Task: estimate the PBE0 result for the F–Ca complex (FO–CaGa) in monoclinic Ga<sub>2</sub>O<sub>3</sub>.
Answer: transition level above valence band (+1/0) 0.84 eV

Task: estimate the r2SCAN+rVV10 result for Sb2TeS2 (R-3m).
Answer: exfoliation energy 18.5 meV/Å², exfoliation energy 52 meV/atom and layer ionisation energy 6.06 eV

Task: estimate the r2SCAN result for the GaRhF<sub>6</sub>(01-12) surface (R-3) (F-terminated, with 2 F beneath, from the bulk band edges).
Answer: ionization potential 9.03 eV

Q: What does r2SCAN give for the YPd<sub>2</sub>GeSi(103) surface (I4mm) (Pd-terminated, with Ge beneath)?
A: The work function is 4.13 eV.

Q: What does r2SCAN give for the SrNi<sub>2</sub>Ge<sub>2</sub>(001) surface (I4/mmm) (terminated by half a layer of Sr, with Ge beneath)?
A: The work function is 1.48 eV.

Task: estimate the r2SCAN+rVV10 result for the WMo<sub>2</sub>Se<sub>2</sub>S<sub>4</sub>(0001) surface (P3m1) (Se-terminated, with Mo, Se, S and Mo beneath, from the bulk band edges).
Answer: electron affinity 4.51 eV

Task: estimate the r2SCAN result for dilute-limit As incorporation in Ti<sub>3</sub>Cu<sub>3</sub>O (Fd-3m) (remark: it replaces Cu).
Answer: heat of solution at saturation 0.82 eV and change of volume 1.6 Å³ per solute atom

Task: estimate the r2SCAN+rVV10 result for a chemically disordered alloy of In<sub>5.25</sub>Ga<sub>1.75</sub>Te<sub>10</sub> (R32).
Answer: formation energy -0.41 eV/atom

Q: What does r2SCAN give for the Ta<sub>3</sub>SiC<sub>2</sub>(10-10) surface (P6<sub>3</sub>/mmc) (terminated by 0.5 Si (out of TaSi), with Ta (out of TaC), C (out of TaC), TaSi<sub>0.5</sub> (out of TaSi) and TaC beneath)?
A: The tensile surface stress averaged over directions is 2.8 N/m.

Task: estimate the r2SCAN+rVV10 with HSE06 band edges result for an As dopant on a P site (AsP) in Ba<sub>2</sub>In<sub>5</sub>P<sub>5</sub> (Pnma) (4c site (0.08, 0.25, 0.44), most favorable growth conditions for this defect).
Answer: formation energy with Fermi level in mid gap 0.03 eV

Q: What does HSE06 give for the GaAl<sub>2</sub>N<sub>3</sub>(101) surface (Cm) (Ga<sub>2</sub>AlN<sub>3</sub>-terminated, with Al<sub>3</sub>N<sub>3</sub> beneath, from the bulk band edges)?
A: The ionization potential is 6.57 eV.

Task: estimate the r2SCAN with HSE06 band edges result for an Al self-interstitial (Al<sub>i</sub>) in wurtzite AlN (P6<sub>3</sub>mc).
Answer: unpaired electrons (charge +3) 0.00, unpaired electrons (charge +2) 1, unpaired electrons (charge +1) 0.00, unpaired electrons (charge 0) 1, unpaired electrons (charge -1) 0.00 and unpaired electrons (charge -2) 1

Task: estimate the r2SCAN with HSE06 band edges result for antisite Sc on the Ca sublattice (ScCa) in CaSc<sub>2</sub>S<sub>4</sub> (Pnma).
Answer: transition level above valence band (+1/0) 1.94 eV and transition level below conduction band (+1/0) 0.33 eV

Q: What does r2SCAN give for the FeGa<sub>4</sub>Al(001) surface (I4/mcm) (terminated by half a layer of Al, with 2 Ga beneath)?
A: The surface energy is 1.14 J/m2.

Q: What does r2SCAN give for the V<sub>5</sub>Al<sub>2</sub>C<sub>3</sub>(0001) surface (R-3m) (V-terminated, with C beneath)?
A: The work function is 4.66 eV.

Q: What does r2SCAN with HSE06 band edges give for a Li self-interstitial (Li<sub>i</sub>) in LiBeN (P2<sub>1</sub>/c) (under the most favorable growth conditions for the defect) (remark: further charges may be stable)?
A: The formation energy with Fermi level at valence band top (charge +1) is -1.09 eV.

Q: What does r2SCAN give for Ca2Ru2O7 (Fd-3m)?
A: The nearest neighbours (Ru–O) is 1.93 Å and the nearest neighbours (Ca–O) is 2.21 Å.

Task: estimate the r2SCAN result for the Ti<sub>3</sub>Zn<sub>3</sub>N(111) surface (Fd-3m) (terminated by 3 Ti, with ZnN<sub>3</sub> beneath).
Answer: work function 3.60 eV

Q: What does r2SCAN with HSE06 band edges give for a Ba dopant on a K site (BaK) in KNaLaNbO<sub>5</sub> (P4/nmm) (remark: further charges may be stable)?
A: The emission width at 300 K (hole capture at charge 0) is 0.71 eV.

Task: estimate the HSE06 result for a C dopant on a Sb site (CSb) in SrMgSbF (P4/nmm).
Answer: transition level above valence band (0/-1) 0.99 eV and transition level below conduction band (0/-1) 0.70 eV

Q: What does r2SCAN+rVV10 with HSE06 band edges give for the H interstitial (H<sub>i</sub>) in MgZnTeSe (R3m) (under the most favorable growth conditions for the defect)?
A: The formation energy with Fermi level in mid gap is 1.72 eV.

Task: estimate the HSE06 result for the H interstitial (H<sub>i</sub>) in SrCu<sub>2</sub>GeSe<sub>4</sub> (Ama2).
Answer: transition level above valence band (+1/-1) 0.95 eV and transition level below conduction band (+1/-1) 0.74 eV

Q: What does r2SCAN give for the Sc<sub>2</sub>NiGeSi(001) surface (C2/m) (Sc-terminated, with Ge beneath)?
A: The tensile surface stress averaged over directions is 2.2 N/m.

Q: What does r2SCAN give for the rock salt HfN(110) surface (Fm-3m) (terminated by half a layer of HfN, with HfN beneath)?
A: The outer atoms move out from slab middle (Hf) is -0.21 Å and the outer atoms move out from slab middle (N) is -0.08 Å.

Task: estimate the r2SCAN+U result for the double perovskite Ba<sub>2</sub>MnMoO<sub>6</sub>(100) surface (Fm-3m) (terminated by half a layer of Ba, with O beneath, from the bulk band edges).
Answer: electron affinity 1.28 eV

Q: What does r2SCAN+rVV10 give for electron self-trapping in Ba<sub>2</sub>CaTe<sub>3</sub> (P-3m1) (remark: no self-trapped carrier was found)?
A: The trapping energy is 0.00 eV.

Task: estimate the r2SCAN result for the (101) surface of Pt5GaP (P4/mmm) (ending in Pt over Pt and GaP).
Answer: work function 4.95 eV

Task: estimate the r2SCAN result for the BiMnS<sub>2</sub>Cl(001) surface (Pnma) (Mn-terminated, with S beneath, from the bulk band edges).
Answer: electron affinity 4.26 eV

Q: What does r2SCAN give for the MnFe<sub>4</sub>B<sub>2</sub>P(101) surface (I4/mcm) (terminated by half a layer of P, with Fe beneath)?
A: The moment within spheres of topmost atoms (Fe) is 2.78 μB and the moment within spheres of topmost atoms (Mn) is 3.29 μB.

Q: What does r2SCAN give for the HfCuGe<sub>2</sub>(001) surface (P4/nmm) (terminated by half a layer of Ge, with Hf beneath)?
A: The surface energy is 1.52 J/m2.

Task: estimate the r2SCAN with HSE06 band edges result for interstitial Sb in alpha-AgSbS2 (C2/c) (in the growth that favours it most) (remark: further charges may be stable).
Answer: formation energy with Fermi level in mid gap 2.00 eV

Q: What does r2SCAN give for the CaGa<sub>2</sub>As<sub>2</sub>O<sub>7</sub>(10-14) surface (R32) (O-terminated, with Ga, O and O beneath)?
A: The theoretical gap at face is 3.27 eV.